DFT results

anatase TiO2 with 2 La for Ti and 1 W for Ti in 8 formula units, lowest arrangement found, stress-free, space group P1, the ideal anatase cell's axes a ≤ b
functional: r²SCAN+rVV10
remark: not checked against measurements; the anatase cell is probably only metastable; the anatase cell is partly reconstructed
a-axis length: 3.796 Å
unit cell parameter b: 3.929 Å
c: 10.830 Å
cell volume per formula unit: 39.65 Å³
largest departure of a unit-cell angle from 90°: 10.2 deg

wurtzite AlN with Zn on 4.17% of the cation sites and O on 4.17% of the anion sites, cell and ions relaxed to zero stress, single Al₄₆Zn₂N₄₆O₂ SQS cell
functional: DFT (LDA)
remark: not checked against measurements
cell length a: 3.092 Å
lattice parameter c: 4.954 Å

Y,F-codoped polar orthorhombic Hf₀.₅Zr₀.₅O₂ (Pca2₁) with Y on 6.25% of cation sites and F on 3.12% of anion sites, cell and ions relaxed to zero stress, single Hf₁₅Zr₁₅Y₂O₆₂F₂ SQS cell
functional: DFT-r2SCAN
remark: not checked against measurements
cell length a: 5.284 Å
b-axis lattice parameter: 5.069 Å
lattice parameter c: 5.104 Å

ZrO₂ (polar orthorhombic Pca2₁) doped with Lu on 6.25% of the cation sublattice and charge-balanced by vacancies on 1.56% of O sites, (111) film, biaxial strain ε = -2%, one quasi-random cation arrangement in a Zr₃₀Lu₂O₆₃ cell
functional: r²SCAN+rVV10
remark: not checked against measurements
cell length a: 5.225 Å
b-axis lattice parameter: 5.036 Å
lattice parameter c: 5.083 Å